Calculated properties

rutile magnesium fluoride, Cl in an interstitial position by DFT-r2SCAN => Bader charge on Cl for defect charge state q = +1 0.32 e, Bader charge on Cl for defect charge state q = -1 -0.83 e
Al7 B1 N8 in Cm, Cl in an interstitial position, an ordered alloy by DFT-r2SCAN (remark: the guest may have taken a host atom's site) => Bader charge on Cl for defect charge state q = +2 -0.93 e, Bader charge on Cl for defect charge state q = +1 -0.93 e